Computed values

Q: What does DFT (PBEsol) give for MoRu2Cu (space group I4/mmm)?
A: The elastic stiffness constant C13 is 260.9 GPa, the elastic stiffness constant C33 is 329.8 GPa, the elastic stiffness constant C44 is 149.0 GPa, the free-carrier plasma energy averaged over all directions is 5.973 eV, the ħω_p,ab is 5.943 eV and the Drude plasma frequency for light polarized along c is 6.033 eV.

Q: What does r2SCAN meta-GGA give for cubic TiRh7 (space group Fm-3m, #225) ((001) biaxial strain, ε = +2%) (remark: without LO-TO splitting)?
A: The highest phonon wavenumber at q = 0 (without LO–TO splitting) is 248 1/cm.

Q: What does r2SCAN meta-GGA give for orthorhombic KLiTlTaSe4 (space group I222, #23)?
A: The V/N is 28.2 Å³/atom.

Q: What does SevenNet-0 (machine-learned potential) give for monoclinic ordered Mg0.2Zn0.8Se0.2S0.4Te0.4 (space group Cm, #8)?
A: The aggregate shear-wave velocity VS is 1.912 km s⁻¹ and the Debye temperature ΘD from the average sound velocity is 218.8 K.